Computed values

formula & symmetry & system & method & result \\
\hline
YF3 & Pm-3m & - & r²SCAN & bulk over shear modulus 2.59; longitudinal sound speed 6.33 km/s; transverse sound speed 3.20 km/s; mean sound speed 3.58 km/s; Debye temperature 389 K; minimum lattice thermal conductivity 0.94 W/(m K) \\
SrLa2GaN & P4/mmm & - & r2SCAN+rVV10 & absorption of a small sphere in water (400 to 700 nm) 21 μm²/μm³; absorption of a small sphere in water (700 to 1350 nm) 6.0 μm²/μm³ \\
Na$_{3}$Y$_{3}$HfSe$_{8}$ & R$\bar{3}$m, no. 166 & - & r2SCAN+rVV10 & electron density of states mass 0.70 m_e; effective density of conduction states at 300 K 1.5e+19 per cm³; distance to the next conduction band 0.12 eV; hole mass 0.70 m_e; hole density of states mass 1.6 m_e; effective density of valence states at 300 K 5.1e+19 per cm³ \\
HfNb & P21/m & - & r²SCAN & nearest neighbours (Nb–Nb) 2.77 Å; nearest neighbours (Hf–Nb) 2.94 Å \\
PtInGe & P4/nmm, no. 129 & - & r²SCAN & electrons per atom (filled shells, Ge 4s) 1.5; band centre from the Fermi level (filled shells, Ge 4s) -8.56 eV; electrons per atom (filled shells, Ge 4p) 2.5; band centre from the Fermi level (filled shells, Ge 4p) -3.96 eV \\
Ir2Ge3 & R-3c & 193Ir Mössbauer spectrum & r²SCAN & isomer shift against Ir metal (Ir) 0.56 mm/s \\
KBiSn2Br8 & P2/m & - & r2SCAN+rVV10 & volume 35.5 Å³/atom \\
Ag$_{2}$OF$_{2}$ & C2/m, no. 12 & - & r²SCAN & hole mass (along c) 0.96 m_e; hole mass (along b) 0.97 m_e \\
GaSn$_{2}$Ge & I$\bar{4}$2d, no. 122 & - & r²SCAN & wavelength (dip in reflectance) 550 nm; reflectance (dip in reflectance) 31 % \\
La$_{3}$Ru$_{8}$B$_{6}$ & Fmmm, no. 69 & - & r²SCAN & plasma frequency 2.87 eV; rms Fermi velocity 2.55 ×10⁵ m/s; resistivity times mean free path 16.4 ×10⁻¹⁶ Ω m²; lowest plasma frequency 2.55 eV; highest plasma frequency 3.30 eV; resistivity times mean free path along best axis 12.0 ×10⁻¹⁶ Ω m² \\
thallium cerium silver sulfide (Tl2CeAg2S4) & No. 12 & - & r2SCAN + SOC & valence spin splitting 0.00 meV; valence spin splitting coefficient α 0.00 eV Å; conduction spin splitting 0.00 meV; conduction spin splitting coefficient α 0.00 eV Å \\
Y$_{2}$TiNbGe$_{2}$ & P$\bar{4}$m2, no. 115 & - & r²SCAN & energy of formation -0.77 eV/atom \\
Hf$_{2}$MoCo$_{3}$ & P6$_{3}$/mmc, no. 194 & - & r²SCAN & electrons per atom (filled shells, Hf 5d) 3.1; band centre from the Fermi level (filled shells, Hf 5d) -2.41 eV; electrons per atom (filled shells, Mo 4d) 5.5; band centre from the Fermi level (filled shells, Mo 4d) -2.52 eV; electrons per atom (filled shells, Co 3d) 7.7; band centre from the Fermi level (filled shells, Co 3d) -2.41 eV \\
Cu$_{2}$CdO$_{3}$ & Pmmn, no. 59 & - & r2SCAN shifted to the HSE06 gap & theoretical onset above band gap 0.46 eV; onset of direct absorption at 10 per μm 3.10 eV; direct absorption at 589 nm 0.00 per μm; efficiency of an ideal solar cell 0.5 μm thick by direct absorption 4.0 % \\
NaY(NH$_{2}$)$_{4}$ & Cc, no. 9 & - & r²SCAN & volume 9.6 Å³/atom \\
C$_{12}$H$_{24}$B$_{2}$F$_{8}$GdNa$_{5}$O$_{21}$ & R32, no. 155 & - & r2SCAN+rVV10 & electrons per atom (filled shells, B 2p) 0.8; band centre from the valence band top (filled shells, B 2p) -6.31 eV; electrons per atom (filled shells, C 2p) 2.3; band centre from the valence band top (filled shells, C 2p) -5.25 eV; electrons per atom (filled shells, O 2p) 4.8; band centre from the valence band top (filled shells, O 2p) -2.98 eV \\